TiZrPb2O6 [R3m], under uniaxial strain of -3% in the [0001] direction, other dimensions fixed
functional: PET-MAD-S 1.6 (machine-learned potential)
strain energy per atom: 8.212 meV per atom
uniaxial stress (tension positive): -6.670 GPa

Al4TeSe2S [P3m1], +1.5% (0001) biaxial strain, out-of-plane dimension fixed
functional: CHGNet 0.3.0+D3(BJ) (machine-learned potential)
strain energy per atom: 3.212 meV per atom
half-trace of the in-plane stress tensor (compression negative): 1.339 GPa

AlCuNiRu [P4mm], uniaxial [001] strain of -1%
functional: SevenNet-0 (machine-learned potential)
remark: doubtful: it relaxed to a cell whose proportions differ from the given one's by over 8%
strain energy per atom: 0.207 meV per atom
uniaxial stress (tension positive): -0.538 GPa

Al2PAs [P3m1], uniaxial [0001] strain of -0.8%
functional: GFN1-xTB (tight binding)
strain energy per atom: 0.524 meV per atom
uniaxial stress (tension positive): -0.986 GPa

AlGaIn2N4 [Cm], uniaxial [100] strain of -0.75%
functional: PET-OMat-S (machine-learned potential)
strain energy per atom: 0.630 meV per atom
uniaxial stress (tension positive): -1.978 GPa

Al2GaInN4 [P-42m], under uniaxial strain of +1.6% in the [001] direction, other dimensions fixed
functional: DFT-PBEsol
strain energy per atom: 2.170 meV per atom
uniaxial stress (tension positive): 3.865 GPa

SiGe [P-6m2], uniaxial [11-20] strain of +2%
functional: GFN1-xTB (tight binding)
strain energy per atom: 3.035 meV per atom
uniaxial stress (tension positive): 2.056 GPa

LiF [Fm-3m], uniaxial [001] strain of -1%
functional: PBEsol+D3
strain energy per atom: 0.420 meV per atom
uniaxial stress (tension positive): -1.693 GPa

NiCoFe [Imm2], uniaxial [010] strain of +3%
functional: MEAM (force field)
strain energy per atom: 3.825 meV per atom
uniaxial stress (tension positive): 3.727 GPa

Zr2TaNb2N5 [Imm2], +2% uniaxial strain along [100]
functional: SevenNet-l3i5 (machine-learned potential)
strain energy per atom: 2.834 meV per atom
uniaxial stress (tension positive): 3.977 GPa

Ge2STe [Cm], -0.75% (100) biaxial strain
functional: PW91
strain energy per atom: 0.836 meV per atom
half-trace of the in-plane stress tensor (compression negative): -0.663 GPa

Lu2Si2O7 [C2/m], +1% (001) biaxial strain
functional: DFT-PBE
strain energy per atom: 1.580 meV per atom
half-trace of the in-plane stress tensor (compression negative): 2.174 GPa

Pb7S4Se3 [R-3m], -3% uniaxial strain along [11-20], other dimensions held
functional: DFT-PBE
strain energy per atom: 7.415 meV per atom
uniaxial stress (tension positive): -2.883 GPa

ZrHfGe2O8 [P422], +2.4% (001) biaxial strain
functional: DFT-PBEsol
strain energy per atom: 15.25 meV per atom
half-trace of the in-plane stress tensor (compression negative): 10.02 GPa

Sr2NbTiO6 [P4/mmm], -1.6% uniaxial strain along [001]
functional: PET-MAD-S 1.6 (machine-learned potential)
strain energy per atom: 3.206 meV per atom
uniaxial stress (tension positive): -5.226 GPa

In3PAs2 [I-4m2], +1.5% biaxial strain in the (001) plane
functional: SevenNet-l3i5 (machine-learned potential)
strain energy per atom: 2.962 meV per atom
half-trace of the in-plane stress tensor (compression negative): 1.097 GPa

Cd6S3Se2Te [Cm], uniaxial [001] strain of -1.5%
functional: DFT-PBEsol
strain energy per atom: 0.803 meV per atom
uniaxial stress (tension positive): -0.561 GPa

Li2TiWF12 [R-3m], +1.5% biaxial strain in the (0001) plane
functional: PET-MAD-S 1.6+D3(BJ) (machine-learned potential)
strain energy per atom: 1.191 meV per atom
half-trace of the in-plane stress tensor (compression negative): 0.814 GPa

Sn2GeSiO8 [I-4], +0.8% (110) biaxial strain
functional: MACE-MPA-0+D3(BJ) (machine-learned potential)
strain energy per atom: 1.061 meV per atom
half-trace of the in-plane stress tensor (compression negative): 2.023 GPa

MnFeCo2Ni4 [Pmm2], -0.5% biaxial strain in the (010) plane
functional: PET-OMat-S (machine-learned potential)
strain energy per atom: 0.366 meV per atom
half-trace of the in-plane stress tensor (compression negative): -1.073 GPa

zinc-blende CdS [F-43m], +1% uniaxial strain along [111]
functional: SevenNet-l3i5 (machine-learned potential)
strain energy per atom: 0.484 meV per atom
uniaxial stress (tension positive): 0.603 GPa

Zn2PdPt [Pmmm], +2% (001) biaxial strain
functional: PET-OMAD-S (machine-learned potential)
strain energy per atom: 9.150 meV per atom
half-trace of the in-plane stress tensor (compression negative): 5.223 GPa

defect chalcopyrite CdAl2Te4 [I-4], +2% uniaxial strain along [100]
functional: PBEsol+D3(BJ)
strain energy per atom: 1.245 meV per atom
uniaxial stress (tension positive): 0.686 GPa

ZnMg3O4 [P-43m], -1.5% (001) biaxial strain, out-of-plane dimension fixed
functional: PET-OMat-S (machine-learned potential)
strain energy per atom: 4.436 meV per atom
half-trace of the in-plane stress tensor (compression negative): -3.987 GPa